Computed values

Crystal  Symmetry  Case  Method  Remark  Result
Mg2LaCdP3  P6_3/mmc  -  r²SCAN  -  theoretical Eg^dir 1.489 eV
BaSrCa2Ni4Si4  I4mm  -  GGA-PBEsol  -  K0 29 GPa
Rb2LiAlF6  P-3m1  -3% biaxial strain in the (11-20) plane  PET-MAD-S 1.6 (machine-learned potential)  without LO-TO splitting  top zone-centre optical mode 764 cm-1
NiAl3  C2/m  uniaxial strain ∥ [100]: -1%  r²SCAN  -  lowest q = 0 optical phonon frequency ν_opt (minus sign if imaginary) 120.5 cm-1